{"compound": "N_O+H near the a-SiO2/a-InGaZnO4 interface (model 2)", "system": "in the amorphous InGaZnO4, 6.4 Å away from interface 1", "method": "DFT-HSE06", "remark": "one site in one model; includes a wider rearrangement of the stack; an unsure charge correction; its depth differs with its charge; not checked against measurements", "reaction energy for defect passivation using H2 molecules as source or sink of atoms, Fermi level at the middle of the amorphous InGaZnO4 band gap (exothermic negative) [eV]": -1.70}
{"compound": "fluorinated monoclinic HfO2(-111), with 18.3 F per nm²", "system": "C atom (bonded to 2 H and 2 C) of intact adsorbed EtCOOH, coverage 0.76 per nm²", "method": "HSE06 ΔSCF on r²SCAN+rVV10 geometries", "remark": "not checked against measurements; the surface is metastable, as it has a lower form; a bond of the surface opens", "core-level C 1s binding-energy shift (relative to C bonded to 2 H and 2 C in gaseous EtCOOH) [eV]": 0.29}
{"compound": "Si(110) surface with each topmost Si atom bonded to one H atom", "system": "etch step (*Si)Si(OH)3 + H2O(g) + H2O(g) → *SiH + H2O(g) + Si(OH)4(g) (H2O breaking the last Si-Si back bond, with a second H2O as the proton's relay; once the site has reacted with 2 H2O), 1.25 nm² supercell", "method": "r²SCAN+rVV10", "remark": "this method missed its lab check on barriers; a lower path may exist; in some methods the barrier is that of a needless saddle; the relay never takes the proton", "barrier height ΔE‡ above the adsorbed pre-reaction complex [eV]": 1.28, "saddle-point energy relative to the separated-reactant asymptote [eV]": 0.22, "overall energy barrier (largest increase from any state to a subsequent one, including desorption) [eV]": 1.28}
{"compound": "ordered Hf0.5Zr0.5O2", "space_group": "Pc", "system": "Ta dopant on a Hf site neighboring a F dopant on an O site, chemically ordered alloy, most stable configuration at every charge state", "method": "DFT-HSE06", "remark": "the pair may not be bound; the supercell may bias an open shell's anisotropy; not checked against measurements", "sensitivity of the defect formation energy to biaxial tensile strain in the (001) plane, charge state +1, electron chemical potential at the VBM [meV/%]": 25, "dE_f/dε (uniaxial stress ∥ [100], tensile ε > 0, q = +1, E_F = E_VBM) [meV/%]": -5}
{"compound": "zinc-blende BN", "system": "interstitial Sn (Sn_i) diffusion, path: the lowest for long-range travel, charge +2", "method": "DFT-HSE06", "remark": "a rival form or path lies close; not checked against measurements", "pressure derivative of the migration barrier, dE_m/dP [Å3]": 1.4, "biaxial strain sensitivity of the activation energy for migration, (001) plane, tension positive, signed minimum over orientations [meV/%]": -143, "rate of change of the diffusion barrier with equibiaxial tensile strain in the (001) plane, highest value over orientations [meV/%]": 1, "minimum strain derivative of the migration barrier over orientations, uniaxial stress along [110] (tensile strain positive) [meV/%]": -406, "maximum strain derivative of the migration barrier over orientations, uniaxial stress along [110] (tensile strain positive) [meV/%]": 378}
{"compound": "bare Ge(100), with buckled dimers (p(2×2))", "system": "C atom (in CH3; bonded to 3 H, and to Ge of the surface) of the adsorbed product of the step InMe3 → InMe2* + Me*, coverage 0.78 per nm²", "method": "HSE06 ΔSCF on r²SCAN+rVV10 geometries", "remark": "its lab check passed, but had no case like this; the product may have lower forms", "E_B(C 1s) (adsorbate-free surface E_vac = 0, calibrated to one experimental line) [eV]": 288.59}
{"compound": "GaSb", "space_group": "F-43m", "system": "Cd on Ga's site at the Sb core of the 90° Shockley partial, Burgers vector 1/6⟨112⟩, line along ⟨110⟩, glide plane (111), core structure: glide set, with the double-period reconstruction, one defect per 17.3 Å of line", "method": "DFT-r2SCAN", "remark": "this method missed its lab check in Si; includes the potential of a charged line, which depends on the cell", "segregation energy to the dislocation for charge state -1, sign chosen so that positive means attraction [eV]": 0.60}
{"compound": "non-crystalline GeSe", "system": "reaction Ge-Se + NH3 → Ge-NH2 + H-Se of one molecule with one Ge-Se bond, one bond selected for low E_TS, r = 2.5 Å, CN(attacked Ge) = 2 Se, CN(leaving Se) = 2 Ge, θ(Ge–Se–Ge) = 93°", "method": "r²SCAN on r²SCAN+rVV10 geometries", "remark": "the same calculation in r2SCAN+rVV10 missed its lab check on reaction energies; a learned potential made the glass; the attacked bond doesn't fully break", "energy change on reaction, starting from the free gas and the gas-free glass (negative when favoured) [eV]": 1.34}
{"compound": "thermal ALD of Mo2N on Mo/N-terminated β-Mo2N(001) from MoCl4, then (CH3)2NNH2", "system": "doses: 10 Pa for 2 s then 100 Pa for 10 s, with 5 s purges", "method": "a mean-field microkinetic model on r²SCAN+rVV10//rev-vdW-DF2 (worse than guessing on published processes)", "remark": "this model missed its lab check; the model lacks some of a nitride's states, so a lack of growth may be false; no growth of Mo2N, with solid C favoured; that may be false, as this functional puts deposition too far uphill", "net growth per cycle of molybdenum at a deposition temperature of 400 °C [atoms/nm²]": 0.00, "net growth per cycle of nitrogen at a deposition temperature of 400 °C [atoms/nm²]": 0.00}
{"compound": "the reaction 1/2 [RhCl(CO)2]2(g) + 1/3 NH3(g) → Rh(s) + 2 CO(g) + 1/6 N2(g) + HCl(g)", "method": "ωB97M(2) with measured sublimation enthalpies", "remark": "the same calculation in ωB97M-V missed its lab check", "298 K reaction enthalpy [eV]": 1.32}
{"compound": "anatase TiO2", "system": "Y dopant on a Ti site neighboring a F dopant on an O site, charge +1, spin 1/2, about C2v symmetry, nucleus: Y with 5 O at 2.14 to 2.33 Å and 1 F at 2.22 Å, part of the defect, 2.33 Å from the atom with the most spin", "method": "PBEsol on HSE06 geometries", "remark": "a lower, rearranged state exists", "spin density integrated over the atom's Voronoi cell [electrons]": -0.001}
{"compound": "aqueous Hf(OH)3-OHf(OH)3 + F⁻ reaction (Hf–O cleavage, HfO2 cluster model)", "system": "1 M etchant, 3 more waters treated explicitly, bond from the metal to the incoming group forms first", "method": "ωB97M-V/SMD//B3LYP-D4", "remark": "this method missed its lab check; the change with temperature is unreliable; the metal has fewer neighbors than in many solids, so may react far more easily than its film; the metal may hold too few waters; ωB97M-V's barriers on metals are below measured ones; forms with a further bridge, which can be much lower, were left out", "ΔG‡ at 80 °C (maximum rise in G from the reactants or any prior minimum) [kJ mol⁻¹]": 60.0, "log10 of the Eyring rate constant per bond (s⁻¹) at 80 °C and 1 M etchant": 4.0}